rev-vdW-DF2//r2SCAN+rVV10 run on a-InGaZnO4 surface, OH coverage 6.9 nm⁻², reaction O-H* + O-AlMe(OiPr)* → (O)2Al(OiPr)* + CH4 (later ligand exchange; following O-H* + AlMe2(OiPr) → O-AlMe(OiPr)* + CH4; the grafted Al is bonded to two O of the surface), surface supercell of 1.16 nm² (remark: r2SCAN+rVV10 missed its lab check on barriers; one patch of a glass that a learned potential made) finished: activation barrier = 2.05 eV, reverse barrier (from an intermediate) = 1.83 eV
PBEsol on rescaled r2SCAN geometries run on Nb (Im-3m), free-standing 0.83 nm diameter [110] nanowire, 14 atoms per repeat (remark: functionals differ widely on its moments) finished: largest atomic magnetic moment = 0.08 μB, lowest atomic magnetic moment (negative if opposed to the largest) = -0.02 μB, net sum of the atomic magnetic moments (per 14-atom cell) = 0.38 μB
rev-vdW-DF2 run on atomic O on CH3C-precovered Rh(111) (6.0 CH3C/nm²), A = 1.01 nm² finished: shortest bond from adsorbate O to surface Rh = 2.00 Å
binary-encounter-Bethe (BEB) theory on Hartree-Fock orbitals with an ωB97M-V threshold run on gaseous Hf(NH2)3, name: triamidohafnium (remark: not checked against measurements; Hartree-Fock's electronic state may differ from DFT's) finished: total electron-impact ionization cross section at 8 eV = 0.610 Å², total electron-impact ionization cross section at 10 eV = 1.10 Å², total electron-impact ionization cross section at 12 eV = 1.98 Å², total electron-impact ionization cross section at 15 eV = 3.46 Å², total electron-impact ionization cross section at 20 eV = 6.11 Å², total electron-impact ionization cross section at 30 eV = 9.58 Å²
PBEsol ΔSCF on r2SCAN+rVV10 geometries run on (2×1)-reconstructed Si(100) surface with each dimer atom capped by one Cl, surface Si atom (bonded to 3 Si, and to Br of the adsorbate; 1.9 Å below the adsorbate-free surface's top heavy atom) beside reacted HfBr4 (split into Br3ClHf (with Cl from the slab, with no bond to the surface) and Br (on Si)), coverage = 0.85/nm2 (remark: its lab check passed, but had no case like this; other products may be lower) finished: core-level Si 2p3/2 binding energy (from the vacuum level of the adsorbate-free surface, calibrated to one measured line) = 105.70 eV, core-level Si 2p3/2 binding-energy shift (relative to the substrate's own line) = 0.69 eV
rev-vdW-DF2//r2SCAN+rVV10 run on bare Cu(111) slab, NH3 adsorbed on a full inhibitor layer of acetylacetone (enol) (bound by Hacac → C5H7O2* + ½ H2; 2.7 per nm²), supercell area of 1.48 nm² (remark: r2SCAN+rVV10 missed its lab check on layers' densities and losses; includes a rearrangement of the surface) finished: molecular adsorption energy (negative if bound) = -0.55 eV
r2SCAN+rVV10 run on Pbcn HfO2 (110) slab in vacuum (4 cation layers), bare slab, Miller indices for a 4.9 × 5.7 × 5.2 Å cell (remark: not checked against measurements) finished: mean bond length in cation layer 1 (counted from the surface, mean of both faces) = 2.054 Å, mean bond length in cation layer 2 (counted from the surface, mean of both faces) = 2.079 Å
RPBE//r2SCAN+rVV10 run on clean AlAs (110), reaction Ga (adatom) + Al (top layer) → Ga (top layer) + Al (adatom) (incorporation of an adatom), surface supercell of 1.36 nm² (remark: not checked against measurements; includes a rearrangement of the surface) finished: incorporation energy (negative if favourable) = 0.68 eV
DFT (LDA) run on perovskite polymorph of GdScO3, pseudomorphic (001) layer, equibiaxial strain -3%, crystal symmetry P21/m, pseudocubic axis convention a ≤ b (remark: the same calculation in PBEsol on the r2SCAN+rVV10 structure missed its lab check) finished: optical permittivity along a = 4.99, optical permittivity along b = 4.70, optical permittivity along c = 4.99
r2SCAN on HSE06 geometries run on beta-Si3N4 (P63/m), Cr dopant on a Si site (Cr_Si), charge -2, spin 2, about Cs symmetry, nucleus: Si with 4 N at 1.64 to 1.76 Å, 3.08 Å from the atom with the most spin, mean of 2 alike finished: net spin on the atom (in its Voronoi cell) = 0.022 electrons
r2SCAN-D4/SMD//B3LYP-D4 run on the aqueous cleavage of the Hf-O bond of Hf(OH)2F-OHf(OH)3 (a cluster model of HfO2) by H2O2 (keeping its O-O bond), 3 further explicit waters, etchant at 1 mol/L, a path on which the metal first binds the new group (remark: this method missed its lab check; includes the metal's uptake of water; the metal may hold too few waters; forms with a further bridge, which can be much lower, were left out) finished: Gibbs energy of the reactant complex relative to the separated reactants (25 °C) = -63.0 kJ/mol, Gibbs energy of the first intermediate relative to the separated reactants (with the bond whole and a new group other than water on the metal, 25 °C) = -81.0 kJ/mol, Gibbs energy of the second intermediate relative to the separated reactants (with the bond whole and a new group other than water on the metal, 25 °C) = -121.0 kJ/mol, Gibbs energy of the third transition state relative to the separated reactants (2 H transfers, 25 °C) = -78.6 kJ/mol, Gibbs energy of the third intermediate relative to the separated reactants (with the bond whole and a new group other than water on the metal, 25 °C) = -73.9 kJ/mol, Gibbs energy of the fourth intermediate relative to the separated reactants (with the bond whole and a new group other than water on the metal, 25 °C) = -74.5 kJ/mol
RPBE run on Fe (Im-3m), bound vacancy–nitrogen pair, ferromagnetic, N with 5 Fe neighbors, vacancy formation included, N referenced to gas-phase N2 (remark: not checked against measurements) finished: solution energy (without zero-point energy) = 1.62 eV, solution energy (with zero-point energy) = 1.64 eV
r2SCAN+rVV10 run on anatase TiO2 with 2 Al for Ti and 2 interstitial H in 8 formula units, lowest arrangement found, stress-free (remark: this method missed its lab check; these methods wrongly put other TiO2 phases below rutile) finished: energy relative to the rutile phase = 36.1 meV per formula unit
r2SCAN+rVV10 run on bare Co(0001) slab, reaction TiCl4 → TiCl3* + Cl*, supercell area of 0.84 nm² finished: Ti-Cl distance at the transition state (a bond that the reaction breaks) = 2.68 Å, lower bound on the transition state's imaginary frequency = 33 cm-1, zero-point correction to the transition-state energy (relative to the separated reactants) = -0.02 eV
PBE0-D3(BJ)//ωB97X-D3(BJ) run on the gas-phase dissociative ionization e⁻ + AlMe2(SMe) → AlMe2⁺ + SMe + 2 e⁻ (remark: not checked against measurements) finished: thermochemical threshold energy at 0 K = 10.00 eV
DFT-HSE06 run on TiAl3-type Ni3Ta, structure optimized with r2SCAN finished: ballistic conductance per area (across the (001) plane) = 0.459 ×10¹⁵ S/m², ballistic conductance per area (across the (100) plane) = 0.579 ×10¹⁵ S/m², ballistic conductance per area (across the (110) plane) = 0.627 ×10¹⁵ S/m², ballistic conductance per area (across the (101) plane) = 0.557 ×10¹⁵ S/m², ballistic conductance per area (across the (111) plane) = 0.609 ×10¹⁵ S/m²
r2SCAN+rVV10 run on m-ZrO2 (P21/c) with 12.5 cat.% Ge filling consecutive cation layers one by one along the polar phase's a axis, Zr28Ge4O64 cell at its equilibrium lattice parameters finished: effective coordination number of Ge = 5.3, mean bond length of Ge = 1.902 Å, effective coordination number of Zr = 6.5, mean bond length of Zr = 2.129 Å, effective coordination number of O = 3.1, mean bond length of O = 2.092 Å
HSE06 on r2SCAN geometries run on amorphous gallium zinc oxide with an atomic Ga:Zn ratio of 1:1, Zn atom (with a share of the trapped electrons; neighbours O at 1.99, 2.00 and 2.06 Å; nearest metal Ga at 2.43 Å; 1.84 Å from the defect) at an O vacancy (charge 0; the missing O was bonded to 2 Ga and 1 Zn; nearest metals Ga at 1.4 Å, Zn at 1.8 Å, Ga at 2.1 Å, Ga at 3.3 Å and Zn at 3.3 Å) (remark: such values missed their lab check; a learned potential made the glass) finished: quadrupole coupling C_Q of ⁶⁷Zn = -20.3 MHz, field-gradient asymmetry η = 0.57
ωB97X-D3(BJ) run on gaseous Sn(SiH3), name: (silyl)tin finished: zero-point energy = 0.642 eV, lowest harmonic wavenumber = 280 cm-1, highest harmonic wavenumber = 2213 cm-1
rev-vdW-DF2 run on the reaction SiHCl3* → SiCl3* + H* on Ni(111) (remark: this method missed its lab check; the path may rise further; it probably has a faster way to split; only an estimate, as no saddle converged; further bonds break past the saddle) finished: activation barrier from the adsorbed reactant = 0.23 eV, energy of the transition state relative to the gas-phase reactant = -0.20 eV
DFT-r2SCAN run on non-crystalline In–Ga–Zn oxide with [In]:[Ga]:[Zn] = 3:1:1, O atom (bonded to 1 In, 1 Ga and 2 Zn; 2.99 Å from the defect) at an O vacancy holding one H (charge -1; as H on metal; the missing O was bonded to 2 In and 1 Zn; nearest metals In at 1.6 Å, In at 2.1 Å, In at 2.2 Å, Zn at 2.6 Å and Zn at 3.1 Å) (remark: not checked against measurements; a learned potential made the glass; it may ionize in a larger cell; metals trap two of the electrons, and in HSE06 such forms are almost never as stable as charge +1; without the cell's charged background, about 0.2 eV higher per unit of positive charge; with the core hole its sign may differ) finished: initial-state O 1s binding-energy shift (relative to its element's mean in the defect-free film) = 0.96 eV, initial-state O 1s binding-energy shift (relative to the same atom without the defect) = 0.14 eV
r2SCAN ΔSCF on r2SCAN+rVV10 geometries run on (0001) face of wurtzite-structure ZnO after hydroxylation, carrying 5.6 OH bridges per nm², O atom (in CH4InO; bonded to H and In, and to Zn of the surface) of the adsorbed product of the step O-InMe2* + H2O → O-InMe(OH)* + CH4 (earlier: InMe3 binds at O-H and loses Me as CH4), coverage = 0.92/nm2 (remark: not checked against measurements; the slab has an unscreened polarization field; the product may have lower forms) finished: core-level O 1s binding-energy shift (relative to O bonded to 2 H in gaseous H2O) = -5.18 eV, initial-state part of the O 1s shift (relative to O bonded to 2 H in gaseous H2O) = -1.66 eV, final-state (screening) part of the O 1s shift (relative to O bonded to 2 H in gaseous H2O) = -3.52 eV
DFT-HSE06 run on zircon (ZrSiO4), F dopant on an O site (F_O), atoms exchanged with reservoirs of the pure elements (remark: not checked against measurements) finished: formation energy with Fermi level in mid gap = -0.07 eV, most stable charge with Fermi level in mid gap = 1 e, formation energy with Fermi level at valence band top (charge +1) = -3.29 eV, formation energy with Fermi level at valence band top (charge -1) = 7.57 eV
LAK on r2SCAN geometries run on amorphous In-Ga oxide (In:Ga = 2:1), In atom (bonded to 6 O; 2.71 Å from the defect) at interstitial H (charge +1; as a hydroxyl; nearest metals In at 2.4 Å, In at 2.6 Å, In at 2.7 Å, In at 2.7 Å and Ga at 2.9 Å) (remark: such values missed their lab check, which had only other elements; a learned potential made the glass) finished: quadrupole coupling C_Q of ¹¹⁵In = -255 MHz
ωB97M-V/SMD//B3LYP-D4 with 12 explicit outer waters run on [CeF2(H2O)6]⁺ cation in water, dodecahedral, doublet finished: total intrinsic atomic orbital charge on the outer waters = 0.29 e
ωB97M-V//PBE0-D3(BJ) run on gas-phase reaction Ta(NtBu)Et3 → Ta(NtBu)HEt2 + C2H4 (remark: not checked against measurements) finished: reaction enthalpy at 298 K = 120.5 kJ/mol, Gibbs energy of reaction at 298 K and 1 bar = 80 kJ/mol, Gibbs energy of reaction at 500 K and 1 bar = 49 kJ/mol, Gibbs energy of reaction at 700 K and 1 bar = 19 kJ/mol
CCSD(T)//ωB97X-D3(BJ) run on dissociative attachment process e + CH3Br → Br + CH3⁻ in the gas phase (remark: not checked against measurements) finished: thermochemical threshold energy at 0 K = 2.85 eV
DFT-r2SCAN run on monoclinic HfO2(001) sandwiched between TiN(111) electrodes, Hf atom (bonded to 3 O at 1.99 to 2.12 Å and 2 Ti at 2.87 to 3.12 Å; 2.5 Å into the monoclinic HfO2(001) from the electrode's outer plane) in a stack (remark: one small model of the interface) finished: Bader charge of Hf (ground state) = 1.43 e, gain of electrons on the atom with a core hole (in the bands within about 1 eV of the Fermi level) = 0.28
PBE0-D3(BJ) run on gas-phase reaction SiH3N(C(CH3)(NCH(CH3)2))(CH(CH3)2) → CH3CH(CH3)NC(CH3)NC(CH3)CH3 + SiH4 (remark: the same calculation in ωB97M-V missed its lab check on main-group barriers) finished: activation enthalpy at 298 K (one step) = 217.9 kJ/mol, activation entropy at 298 K and 1 bar (one step) = -9 J/(mol K)
DFT-PBEsol run on Sr2PbGe2 (Cmmm), r2SCAN structure, axes a < c < b finished: mean Fermi velocity = 7.42 ×10⁵ m/s
r2SCAN+rVV10 run on substrate-free TiO2 film (tetragonal rutile, P42/mnm) with (101) orientation and 5 layers of cations, before adsorption (remark: not checked against measurements) finished: mean cation Bader charge in cation layer 1 (counted from the surface, mean of both faces) = 2.29 e, mean cation Bader charge in cation layer 2 (counted from the surface, mean of both faces) = 2.36 e, mean cation Bader charge in cation layer 3 (counted from the surface, mean of both faces) = 2.36 e
DFT-HSE06 run on rutile SnO2 (P42/mnm), N on O's site, charge +2, spin 1/2, about C1 symmetry, nucleus: Sn with 6 O at 2.04 to 2.09 Å, 4.31 Å from the atom with the most spin (remark: this charge is never the stable one) finished: net spin on the atom (in its Voronoi cell) = 0.000 electrons